Calculated properties

Crystal & Case & Method & Remark & Result \\
\hline
amorphous Al$_2$O$_3$ with 7.2 OH/nm² & MoOF4 adsorbed on a full inhibitor layer of acetic acid (bound by AcOH + OH* → C2H3O2* + H2O; 5.4 per nm²), less one molecule per cell,, 1.11 nm² cell, gas at 10 Pa & transition-state theory on optB88-vdW//r2SCAN+rVV10 & not checked against measurements; a better pose may have been missed; one patch of a glass that a learned potential made; the reference layer relaxed to a lower form; the slab has a lower form; with estimated vibrations & log10 of the equilibrium site occupancy (fraction of sites) by the intact molecule at 400 °C, neglecting reactions -6.4 \\
amorphous SiO$_2$ with 4.1 OH/nm² & H2O adsorbed on a full inhibitor layer of 1,2,4-triazole (bound by triazole + OH* → C2H2N3* + H2O; 3.4 per nm²), 1.45 nm² cell, gas at 10 Pa & transition-state theory on ωB97M-V//r2SCAN+rVV10 & r2SCAN+rVV10 missed its lab check on layers' densities and losses; one patch of a glass that a learned potential made; the slab has a lower form & log10 of the equilibrium site occupancy (fraction of sites) by the intact molecule at 250 °C, neglecting reactions -7.7 \\
a-Si$_3$N$_4$ with 4.3 NH$_2$/nm² and 4.3 NH/nm² & (2,4-dimethylpentadienyl)(ethylcyclopentadienyl)ruthenium adsorbed on a full inhibitor layer of acetylacetone (enol) (bound by Hacac + NH2* → C5H7O2* + NH3; 3.4 per nm²), less one molecule per cell,, 1.16 nm² cell, gas at 10 Pa & transition-state theory on optB88-vdW//r2SCAN+rVV10 & not checked against measurements; crowded by its periodic images; one patch of a glass that a learned potential made; the slab has a lower form; with estimated vibrations & log10 of the equilibrium site occupancy (fraction of sites) by the intact molecule at 250 °C, neglecting reactions -4.5 \\
bare TiN(100) slab & bis(ethylbenzene)molybdenum adsorbed on a full inhibitor layer of butylphosphonic acid (bound by BuPO3H2 → PC4H10O3* + ½ H2; 5.6 per nm²), 1.78 nm² cell, gas at 10 Pa & transition-state theory on r2SCAN+rVV10 & not checked against measurements; with estimated vibrations & log10 of the equilibrium site occupancy (fraction of sites) by the intact molecule at 250 °C, neglecting reactions -10.5 \\
clean W(110) & HfI4 adsorbed, 1.13 nm² cell, gas at 10 Pa & transition-state theory on r2SCAN+rVV10 & - & log10 of the equilibrium site occupancy (fraction of sites) by the intact molecule at 250 °C, neglecting reactions 0.0 \\
bare Ru(0001) & triethylaluminium adsorbed on a full inhibitor layer of (dimethylamino)trimethylsilane (bound by SiMe3(NMe2) → SiC5H14N* + ½ H2; 1.9 per nm²), 1.57 nm² cell, gas at 10 Pa & transition-state theory on optB88-vdW//r2SCAN+rVV10 & not checked against measurements; the inhibitors move aside, over an unknown barrier; with estimated vibrations & log10 of the equilibrium site occupancy (fraction of sites) by the intact molecule at 250 °C, neglecting reactions -5.6 \\